DFT results

Crystal; Space group; System; Functional; Remark; Work function [eV]
Ta3W4Mo2; P-3m1; (0001) surface, 16.5 Å film; GGA-PBEsol; -; 3.8
Ti4VGe3 (titanium vanadium germanide); I4/mcm; (101) surface, 4.4 Å slab; r²SCAN; -; 3.9
intermetallic SrAuZn2Sn (100) surface; I4mm; 6.7 Å slab; GGA-PBEsol; -; 3.8
intermetallic La4InGa3 (11-20) surface; R-3m; 10.6 Å slab; HSE12s; doubtful: the cells may differ in a second way, such as a distortion that only some of them made, so their differences needn't come from the stated change; 2.9
TiNbMoZn; P4mm; (110) surface, 4.6 Å film; GGA-PBEsol; -; 4.5
intermetallic LaRhNiGa2 (100) surface; P4/nmm; 4.3 Å slab; r²SCAN; -; 2.6
intermetallic MgTiIrGa (110) surface; F-43m; 15.3 Å slab; GAM; -; 3.8
intermetallic Au3Cu2Zn3 (10-10) surface; P-62m; 12.1 Å slab; r²SCAN; -; 4.5